planar-constrained hexagonal h-AlN with 12.5% of the cations replaced by Li and 12.5% by Ta, no applied stress, one SQS realization with cell contents Al36Li6Ta6N48 / r2SCAN+rVV10 / effective coordination number of Al: 4.3 / average bond length of Al: 1.935 Å / effective coordination number of Ta: 4.5 / average bond length of Ta: 1.986 Å / effective coordination number of Li: 4.7 / average bond length of Li: 2.090 Å
rutile titanium(IV) oxide, ruthenium substitutional on titanium (Ru_Ti), charge 0, spin 1, about D2h symmetry, nucleus: O with 2 Ti at 1.91 to 1.97 Å and 1 Ru at 2.00 Å, 2.0 Å from the atom with the most spin, mean of 4 alike / r2SCAN on HSE06 geometries / nuclear quadrupole coupling constant of ¹⁷O: -3.64 MHz / net unpaired spin inside the atomic Voronoi polyhedron: 0.052 electrons
hydrogen-terminated 4H-SiC(0001) with one Si-H bond per top-layer Si atom, etch step (*C)3Si• + C2F6(g) → (*C)3SiF + CF3(CF2)(g) (the dangling bond taking F from C2F6), simulation box with 0.98 nm² in-plane area / transition-state theory on r2SCAN+rVV10 (remark: this method missed its lab check on barriers; on the hexagonally stacked one of this polytype's two terraces; semilocal DFT tends to lower or remove radicals' barriers) / log10 of the forward rate per vacant site (s⁻¹) from the gas at a reactant partial pressure of 1 Torr and 25 °C: -10.4 / log10 of the forward rate per vacant site (s⁻¹) from the gas at a reactant partial pressure of 1 Torr and 250 °C: -5.0 / log10 of the forward rate per vacant site (s⁻¹) from the gas at a reactant partial pressure of 1 Torr and 600 °C: -2.0 / log10 of the elementary-step rate constant in s⁻¹ from the adsorbed state at T = 25 °C: -2.3 / log10 of the elementary-step rate constant in s⁻¹ from the adsorbed state at T = 250 °C: 4.1
transfer of one bromine atom from ScBr3* to the surface, leaving ScBr2*, on Al/Sc-terminated Al3Sc(111) at an initial coverage of 16.4 Al* per nm², slab area 1.16 × 10⁻¹⁴ cm² per cell / RPBE//rev-vdW-DF2 (remark: the surface itself rearranges; the barrier may be too high, as the path starts above the reactants' lowest state) / activation energy from the adsorbed reactant: 0.93 eV
wurtzite AlN alloyed with Ca and Zr at 8.33% and 8.33% of the cation sites, respectively, (0001)-oriented film at 0% biaxial strain, single Al40Ca4Zr4N48 special quasirandom structure / DFT (PBEsol) (remark: the same calculation in HSE06 missed its lab check) / computed bandgap (counting any defect levels): 2.26 eV
one H atom filling a monovacancy 2.1 Å beneath the Mo(110) surface, vacancy formation included, H at the side of the vacancy / rev-vdW-DF2 (remark: metastable, as the impurity lies lower away from the site) / z(H) − z(top atoms of clean surface): -3.06 Å / displacement Δr of H from its nominal lattice site: 1.27 Å / nearest H–Mo separation: 1.90 Å / Bader charge of the hydrogen atom: -0.36 e / maximum host-atom displacement: 0.12 Å
free-standing (101) slab of tetragonal (P42/nmc) ZrO2 with 6 cation layers, bare, 1 Al_Zr + 1 F_O per 45 Å² cell in the first subsurface cation layer, hkl on a = 3.6, b = 3.6, c = 5.2 Å / r2SCAN+rVV10 (remark: not checked against measurements) / average effective coordination number of Al: 4.1 / average Al bond length: 1.815 Å / average Bader effective charge of Al: 2.51 e / ⟨CN⟩(F–cation): 3 / average F bond length: 2.250 Å / average Bader effective charge of F: -0.87 e
baddeleyite (zirconium(IV) oxide), vacant oxygen site paired with a chlorine substitutional on oxygen (Va_O–Cl_O), charge +2, spin 1/2, on the O site with 3 Zr at a mean 2.09 Å and the O site with 3 Zr at a mean 2.09 Å, about C1 symmetry, nucleus: Zr with 6 O at 2.03 to 2.29 Å and 1 Cl at 2.55 Å, 6.07 Å from the atom with the most spin / PBEsol on HSE06 geometries (remark: hardly checked against measurements for such a metal; the orbital term is left out, and may be large; the isotropic part lacks core polarization) / axial hyperfine parameter b of ⁹¹Zr (defined by A∥ = a + 2b): -1.76 MHz
RC for the gas-phase protolysis RuOF4 + (CH3)2NNH2 → RuO(CH3N(CH3)NH)F3 + HF, multiplicity = 1 / ωB97X-D3(BJ) / scissile Ru–F bond distance: 1.88 Å / bond order (Mayer) of the Ru–F bond broken on going from reactants to products: 0.73 / scissile H–N bond distance: 1.02 Å / bond order (Mayer) of the H–N bond broken on going from reactants to products: 0.97 / Ru–N separation for the bond created by the reaction: 2.18 Å / Mayer bond order (MBO) of the Ru–N bond created during the reaction: 0.61
m-hafnium(IV) oxide, lutetium substitutional on hafnium paired with a fluorine substitutional on oxygen (Lu_Hf–F_O), charge +1, spin 1/2, on the O site with 3 Hf at a mean 2.08 Å, about C1 symmetry, nucleus: Lu with 6 O at 2.14 to 2.38 Å and 1 F at 2.22 Å, part of the defect, 2.38 Å from the atom with the most spin / PBEsol on HSE06 geometries (remark: the isotropic part lacks core polarization) / isotropic ¹⁷⁵Lu hyperfine coupling a: -11.3 MHz / anisotropic ¹⁷⁵Lu hyperfine constant b (A∥ = a + 2b): 4.69 MHz
the aqueous cleavage of the Si-N bond of Si(OH)3-NHSi(OH)3 (a cluster model of silicon nitride) by H3PO4 with H3O⁺, 3 further explicit waters, etchant at 1 mol/L, its parts already together, associative path / ωB97M-V/SMD//B3LYP-D4 (remark: this method missed its lab check) / ΔEel(separated reactants → reactant complex): -71.6 kJ/mol / TS1 electronic energy relative to the free reactants (Si-O bond forms): -41.6 kJ/mol / electronic energy of the intermediate adduct with respect to the isolated reactants: -90.4 kJ/mol / ΔE_elec of the Si–N bond-breaking transition state TS2 vs. separated reactants: -77.0 kJ/mol / ΔE_elec of the product complex vs. separated reactants: -135.2 kJ/mol
ruthenium monosilicide (RuSi) in Pm-3m, #221, silver substitutional on ruthenium (Ag_Ru) / r2SCAN meta-GGA / net Bader charge of silver: -0.24 e / Ag site moment, m(Ag): 0 μB / Ω_rel: 6.6 Å^3 / nearest Ag–Si separation: 2.62 Å / nearest Ag–Ru separation: 2.91 Å
Ge4S3Se in P-1, #2, gold substitutional on germanium (Au_Ge), ordered alloy, 2i site coordinated by 2 S and 1 Se, mean distance 2.48 Å / r2SCAN+rVV10 with HSE06 band edges (remark: may be too deep; such peaks were too low in GaN; this method missed its lab check on levels) / peak emission energy Eem for hole capture at charge -3 (if radiative): 0.78 eV
dissociation of adsorbed CHCHCCHCHCHCC into adsorbed CHCHCCCHCHCC and H on Rh(100) / harmonic transition-state theory on RPBE//rev-vdW-DF2 (remark: a much lower path may exist) / log10(kf/s⁻¹) at 200 °C: 4.7 / log10(kf/s⁻¹) at 300 °C: 6.3 / log10(kf/s⁻¹) at 400 °C: 7.5 / log10 of the backward rate constant in site⁻¹ s⁻¹ at 300 °C and unit coverages: 5.2
a-InGaZnO (In:Ga:Zn = 5:1:3), O atom (bonded to 2 In, 1 Ga and 1 Zn; 2.69 Å from the defect) at an O vacancy with one H 3.8 Å away (charge -1; as H on metal; the missing O was bonded to 1 Ga and 2 Zn; the metals nearest to the vacant site are In at 1.6 Å, In at 1.8 Å, Zn at 1.9 Å, Zn at 3.5 Å and In at 3.6 Å) / r2SCAN meta-GGA (remark: such values missed their lab check; a learned potential made the glass; it may ionize in a larger cell; metals trap two of the electrons, and in HSE06 such forms are almost never as stable as charge +1) / nuclear quadrupole coupling constant C_Q of ¹⁷O: -3.23 MHz / quadrupole asymmetry parameter η: 0.56
MoP in P-6m2, Li migration by the vacancy mechanism, on Mo's site, paired with a vacancy of Mo / PBEsol on r2SCAN geometries (remark: not checked against measurements; a structure wasn't relaxed in its final electronic state; a saddle isn't fully relaxed; activation energies built on it missed their lab check) / migration barrier within the (001) plane: 4.06 eV / upper bound on the barrier to 3D long-range migration, Em: 5.55 eV / peak energy of the highest impurity–vacancy exchange step, measured from the most strongly bound impurity–vacancy pair: 0.70 eV
W(110) (clean surface), C atom (in C12H30MoN4; bonded to N and 3 C; one of 2 alike) of reacted Mo(NtBu)2(NMe2)2 (split into C10H24MoN3 (on W) and C2H6N (on W)), surface concentration Γ = 0.67 nm⁻² / RPBE ΔSCF on r2SCAN+rVV10 geometries (remark: not checked against measurements; other products may be lower) / core-level C 1s binding-energy shift (relative to C bonded to N and 3 C in gaseous Mo(NtBu)2(NMe2)2, after adding the adsorbate-free surface's work function): -0.38 eV
CO2* → CO* + O* on Si-terminated tetragonal MoSi2(112) with 7.3 O/nm² preadsorbed, slab area 1.24 × 10⁻¹⁴ cm² per cell / r2SCAN+rVV10//rev-vdW-DF2 (remark: the same calculation in rev-vdW-DF2 missed its lab check on clean surfaces' barriers; the layer has a lower arrangement that the search missed; the surface itself rearranges; counts from the reactant's rearranged layer; the top may be too high, as its layer is in a higher form than the reactant's; may include a further rebuilding of the surface; only an estimate, as no saddle converged) / ETS(covered) − ETS(clean), both relative to the gas phase: 0.28 eV
C-type scandium sesquioxide, hydrogen interstitial paired with a zirconium substitutional on scandium (H_i–Zr_Sc), lowest formation energy configuration for each q / HSE06 hybrid DFT (remark: the pair may not be bound; not checked against measurements) / thermodynamic transition level ε(0/-2) relative to the valence band maximum at a hydrostatic volumetric strain of -1.5%: 5.537 eV / thermodynamic transition level ε(0/-2) relative to the valence band maximum at a hydrostatic volumetric strain of +1.5%: 5.431 eV / charge transition level ε(0/-2) relative to the VBM at -2% biaxial strain in the (001) plane, most favorable defect orientation: 5.501 eV / charge transition level ε(0/-2) relative to the VBM at +2% biaxial strain in the (001) plane, most favorable defect orientation: 5.317 eV / Fermi level above EV at which the stable charge state changes between 0 and -2, for the lowest-energy defect orientation at -1% strain under uniaxial stress along [110]: 5.479 eV / Fermi level above EV at which the stable charge state changes between 0 and -2, for the lowest-energy defect orientation at +1% strain under uniaxial stress along [110]: 5.450 eV
amorphous gallium zinc oxide with an atomic Ga:Zn ratio of 1:5, Zn atom (bonded to 4 O; 3.86 Å from the defect) at interstitial H (charge -1; as H on metal; nearest metals Zn at 1.6 Å, Ga at 1.7 Å, Ga at 3.1 Å, Zn at 3.2 Å and Zn at 3.4 Å) / LAK on r2SCAN geometries (remark: such values missed their lab check; a learned potential made the glass; usually not the lowest form at this charge) / nuclear quadrupole coupling constant C_Q of ⁶⁷Zn: -28.1 MHz
polar orthorhombic (Pca21) ZrO2 with Ho on 12.5% of the cation sites and compensating vacancies on 3.12% of the O sites, stress-free, one quasi-random Zr28Ho4O62 cell, single domain, axis 1 the long one and 3 along the polarization as counted from fluorite / DFT-LDA (remark: not checked against measurements; a more distorted form of the stress-free polar phase is lower) / piezoelectric modulus d33: -3.3 pm/V / piezoelectric modulus d31: 5.8 pm/V / piezoelectric modulus d32: -4.3 pm/V / piezoelectric modulus d15: 2.2 pm/V / piezoelectric modulus d24: 13.3 pm/V / d33,f piezo coefficient of a clamped thin film (c-axis direction): -2.88 pm/V
amorphous indium gallium oxide with an atomic In:Ga ratio of 1:5, O vacancy (charge +1; the missing O was bonded to 3 Ga; nearest metals Ga at 1.8 Å, Ga at 2.2 Å, Ga at 2.2 Å, Ga at 2.7 Å and Ga at 3.4 Å) / HSE06 hybrid DFT (remark: not checked against measurements; a learned potential made the glass) / energy relative to the average of the two neighboring charge states (positive if this form is never stable): 1.31 eV
bare TiN(100) surface, etch step *NH2 + *NH → *N + NH3(g) (NH3 forming from NH2 and a neighbouring NH; once the site has reacted with 3 HBr), periodic surface cell, 1.16 nm² in area / rev-vdW-DF2//r2SCAN+rVV10 (remark: not checked against measurements; the initial surface may have a lower form; the reference surface relaxed to a lower form) / net reaction energy after product desorption: -0.03 eV
amorphous indium zinc oxide with an atomic In:Zn ratio of 2:1, O atom (bonded to 3 In and 1 Zn; 2.68 Å from the defect) at interstitial H (charge -1; as a hydroxyl; nearest metals In at 2.4 Å, In at 2.5 Å, In at 2.6 Å, Zn at 2.6 Å and In at 2.9 Å) / r2SCAN meta-GGA (remark: such values missed their lab check; a learned potential made the glass; the structure isn't a minimum in HSE06; it may ionize in a larger cell; metals trap two of the electrons, and in HSE06 such forms are almost never as stable as charge +1; includes a lasting rearrangement of the glass; the sign means little, as η is near 1) / nuclear quadrupole coupling constant C_Q of ¹⁷O: -2.85 MHz / quadrupole asymmetry parameter η: 0.91